{"formula": "rhombohedral BaTiO₃", "case": "Cu_{Ti}", "xc": "HSE", "remark": "this method missed its lab check on levels", "emission width at 300 K (hole capture at charge -3) [eV]": 0.67}
{"formula": "wurtzite ZnO", "sg": "P6₃mc", "case": "Arᵢ", "xc": "HSE", "remark": "a lower state may be missing; the carriers may be the host's own; this method missed its lab check on levels", "emission width at 300 K (electron capture at charge +1) [eV]": 0.59}